Compound  Space group  Method  Result
ScCoRh2Ga4  R-3m  r2SCAN  mean Bader basin volume (Sc) 11.8 Å³; mean Bader basin volume (Co) 11.8 Å³; mean Bader basin volume (Rh) 19.2 Å³; mean Bader basin volume (Ga) 14.3 Å³
LaSc2Zr  No. 160  r2SCAN  mean Bader basin volume (La) 33.9 Å³; mean Bader basin volume (Sc) 18.9 Å³; mean Bader basin volume (Zr) 35.0 Å³